Calculated properties

r2SCAN meta-GGA gives a substitutional Zn impurity (ZnIn) in face-centered tetragonal In (1 in 27) an average distance from the impurity site to the 12 nearest atoms of 3.260 Å and a lattice volume change on a per-atom basis of -1.381 %. DFT (PBE) predicts that Au substituting for Ni (AuNi) in L12 PdNi3 (16.7% Au) has an average distance from the impurity site to the 12 nearest atoms of 2.642 Å and a lattice volume change on a per-atom basis of 7.732 %. r2SCAN meta-GGA predicts that Ag substituting for Li (AgLi) (site 1 of 2) in Li6CuAl intermetallic (space group P-6m2) (5.56% Ag) has an average distance from the impurity site to the 12 nearest atoms of 2.787 Å and a lattice volume change on a per-atom basis of -1.542 %. r2SCAN meta-GGA predicts that Zn substituting for In (ZnIn) in AlIn intermetallic (space group P4/mmm) (1 in 16) has an average distance from the impurity site to the 12 nearest atoms of 2.998 Å.